Simulation summary

With PBEsol, we obtain for the (112̄0) trigonal CsTlZn₂Sb₂ surface in P3̄m1, no. 164 (thickness t = 11.3 Å) a calculated lowest direct band-gap energy E_dir of 0.304 eV.
Calculations on the (100) orthorhombic BaMgY₂O₅ surface in Immm, no. 71 (thickness t = 5.6 Å) with TPSS yield a calculated lowest direct band-gap energy E_dir of 2.128 eV.